First-principles data

Cd2Zr3O8 in C2/m, +1.5% biaxial strain in the (010) plane, other dimensions held
functional: DFT-r2SCAN
theoretical lowest direct band-gap energy E_dir: 3.713 eV

Nb2La2BaO9 in I4/mmm, no. 139, -0.5% strain applied along the [100] axis
functional: PET-MAD-S 1.6+D3(BJ) (machine-learned potential)
energy difference ΔE with respect to the unstrained lattice: 0.255 meV per atom
uniaxial stress (tension positive): -1.188 GPa

Sb2Al3PAs4 in Imm2, no. 44
functional: DFT-PBEsol
heat of formation: -0.01 eV per atom

ZnCo in P4/mmm, no. 123
functional: vdW-DF-cx
remark: doubtful
magnetic moment: 0.53 μB/atom

LuK3H2F4 in C2/m, no. 12
functional: DFT-r2SCAN
remark: doubtful
harmonic average of the effective mass of holes over crystal directions: 1.741 m_e

Al2CoPd6 in Fmmm, no. 69
functional: PBEsol+DMFT
highest long-lived on-site d-electron moment in the paramagnetic (PM) phase: 1.888 Bohr magnetons
largest instantaneous d-shell magnetic moment: 1.981 Bohr magnetons

C14H10Br2 in P21/c, no. 14, at 0.5 GPa
functional: HSE06+D3
conduction-band effective mass: 2.50 m_e

WSn3S4Te4 in P-6m2, on the lattice of WMo3S4Te4
functional: r2SCAN+D3(BJ)
average nearest-neighbour interatomic distance: 2.783 Å
average nearest-neighbor distance at the 6-coordinate Sn site: 2.901 Å

CsBrF2 in R-3m
functional: DFT-PBEsol
D_calc: 3.395 g/cm^3
average nearest-neighbour interatomic distance: 2.229 Å
unit-cell parameter a: 4.880 Å
unit-cell parameter c: 17.84 Å
average nearest-neighbor distance at the 6-coordinate Cs site: 2.989 Å

K2NiF4-type SnBa2O4, +4.5% [110]/[001] shear strain
functional: DSH
remark: doubtful: differences from other cells or methods may come from unequal k-meshes, smearings or other settings
theoretical lowest direct band-gap energy E_dir: 5.942 eV

CSe2 in Pnma, no. 62
functional: HSE06+D3(BJ)
theoretical lowest direct band-gap energy E_dir: 3.011 eV
harmonic average of the effective mass of holes over crystal directions: 1.073 m_e

AlCuAgMn in F-43m, no. 216
functional: MACE-MPA-0 (machine-learned potential)
frequency of the lowest Γ-point optical mode (negative values denote imaginary frequencies): 110.9 cm⁻¹

AgLa2Sb2O in C2/m, no. 12
functional: DFT-r2SCAN
D(E) averaged from about 0.4 eV below to about 0.4 eV above E_F: 0.139 states/eV per atom

PdNiNa2Cs2Se4 in Pmm2, no. 25
functional: DFT-PBEsol
conduction-band effective mass: 0.57 m_e

BaBiSe2F in P4/nmm
functional: SevenNet-0 (machine-learned potential)
heat of formation: -1.78 eV per atom

In2Sc6N in Fm-3m, no. 225
functional: DFT (LDA)
D(E) averaged from about 0.2 eV below to about 0.2 eV above E_F: 0.933 states/eV per atom

C12H10Cl2CdN2O4 in P-1, no. 2
functional: DFT (LDA)
remark: doubtful: it includes the strain energy of another functional's geometry
heat of formation: -0.49 eV per atom

Pt2Co3Fe3 in Fmmm, no. 69, -2.25% equibiaxial strain in (010), other strain components zero
functional: EAM (force field)
energy difference ΔE with respect to the unstrained lattice: 14.44 meV per atom
average in-plane stress (tensile positive): -9.132 GPa

FeCo2PtNi4 in Pmmm
functional: DFT-r2SCAN
unit-cell parameter a: 3.590 Å
lattice constant b: 3.650 Å
unit-cell parameter c: 6.991 Å
D_calc: 10.94 g/cm^3
average nearest-neighbour interatomic distance: 2.482 Å

Ru3YbB2 in P6/mmm, no. 191
functional: DFT-r2SCAN
remark: doubtful: two programs disagree under PBEsol
D(E) averaged from about 0.2 eV below to about 0.2 eV above E_F: 0.922 states/eV per atom

TaSi2 in C2/m, no. 12, ε = -3% along [001], all other strain components zero
functional: PET-OMAD-S (machine-learned potential)
energy difference ΔE with respect to the unstrained lattice: 11.04 meV per atom
uniaxial stress (tension positive): -7.546 GPa

NpNi2Si2 in I4/mmm, +2.25% biaxial strain in the (110) plane, other dimensions held
functional: DFT-r2SCAN
magnetic moment: 0.08 μB/atom

Ge6Pb2O in P-3m1, no. 164
functional: DFT-PBEsol
heat of formation: 0.09 eV per atom

Al6W2Mo in C222, no. 21
functional: r2SCAN+rVV10
reflectivity at 589 nm: 49.47 %
real part of the complex refractive index at 589 nm: 2.306
imaginary part of the refractive index at 589 nm: 2.706
real part of the complex refractive index at 193 nm: 2.285
imaginary part of the refractive index at 193 nm: 3.072

Lu2ZnSi2 in Immm
functional: DFT-HSE06
heat of formation: -0.65 eV per atom

GaSn4S8 in F-43m, no. 216
functional: DFT-HSE06
remark: without LO-TO splitting
top zone-centre optical mode: 316 cm⁻¹

Sn3In3Ir4 in P2/m, no. 10
functional: rMS-RPBEl
D(E) averaged from about 0.2 eV below to about 0.2 eV above E_F: 0.376 states/eV per atom

MnFe2 in C2/m, no. 12, +1.5% strain applied along the [010] axis
functional: DFT-PBEsol
volume per atom: 10.4 A^3/atom

BeZrIrAl in F-43m
functional: DFT-r2SCAN
elastic modulus C44: 87.37 GPa
ν (Hill average): 0.351
longitudinal wave velocity of the polycrystalline aggregate: 5.341 km/s
polycrystalline shear wave velocity: 2.562 km/s
Debye temperature Θ_D from the average sound velocity: 348.4 K

YBr3 in R-3, no. 148
functional: LDA (VWN)
conduction-band effective mass: 1.82 m_e

ordered Zr0.75Ti0.25Pd3 in P-3m1, no. 164
functional: r2SCAN+D3(BJ)-ATM
D(E) averaged from about 0.4 eV below to about 0.4 eV above E_F: 0.252 states/eV per atom

Ag3Ba2YO6 in P4/mmm, no. 123, at 8 GPa
functional: r2SCAN-L
theoretical energy gap: 0.00 eV